{"compound": "NiGaSn", "space_group": "F-43m", "system": "neutral tin self-interstitial, periodic cell with 24 atoms", "method": "r²SCAN+rVV10", "density of states within about 0.4 eV of the Fermi energy [states/eV per atom]": 0.320}
{"compound": "Ti3RhPt2 (110)", "space_group": "P4/mmm", "system": "film thickness 8.0 Å", "method": "HISS", "density of states within about 0.2 eV of the Fermi energy [states/eV per atom]": 0.682}
{"compound": "Rh7Co2", "space_group": "P-31m", "method": "SOGGA", "remark": "not the ground state", "density of states within about 0.4 eV of the Fermi energy [states/eV per atom]": 1.501, "degree of spin polarisation around EF [%]": -0.27, "largest local spin magnetic moment μ_spin [μB]": 1.718}
{"compound": "HfIrIn", "space_group": "P-62m", "system": "(10-10) surface, 8.8 Å film", "method": "PET-MAD-S 1.6 (machine-learned potential)", "γ_surf [J/m²]": 1.9}
{"compound": "D019 WIr3 (10-10)", "system": "film thickness 9.5 Å", "method": "r2SCAN", "average nearest-neighbour interatomic distance [Å]": 2.662, "extent of the slab's atomic coordinates along the surface normal [Å]": 7.740, "separation of the closest pair of atoms [Å]": 2.637}
{"compound": "La4P4SeS3", "space_group": "Pmn21", "method": "PBE0", "remark": "doubtful: it includes the strain energy of another functional's geometry", "enthalpy of mixing ΔH_mix from the Pnma end members LaPS and LaPSe [meV atom⁻¹]": 3.954}
{"compound": "Zr3Rh2NiGa3", "space_group": "P-62m", "method": "LDA", "density of states within about 0.2 eV of the Fermi energy [states/eV per atom]": 0.556}
{"compound": "WNi2Cu (110)", "space_group": "P4/mmm", "system": "film thickness 3.8 Å", "method": "r2SCAN", "WF [eV]": 4.7}
{"compound": "delta-Pd2Al3", "system": "chromium dopant on an aluminum site (6-fold site), sublattice concentration 1/27", "method": "LDA", "density of states within about 0.4 eV of the Fermi energy [states/eV per atom]": 0.296, "degree of spin polarisation around EF [%]": 15.80, "total magnetic moment per cell [μB]": 4.017, "largest local spin magnetic moment μ_spin [μB]": 3.382}
{"compound": "Ag3Cu (100)", "space_group": "P4/nmm", "system": "film thickness 7.1 Å", "method": "HSE06", "calculated band gap [eV]": 0.0}
{"compound": "MgNbPd6", "space_group": "P4/mmm", "system": "neutral missing magnesium atom, 32-atom supercell, elemental reference states", "method": "SevenNet-0 (machine-learned potential)", "defect formation enthalpy ΔHf [eV]": 3.0}
{"compound": "TiBi4 (001)", "space_group": "C2/c", "system": "film thickness 6.8 Å", "method": "HISS", "ionization potential [eV]": 4.6}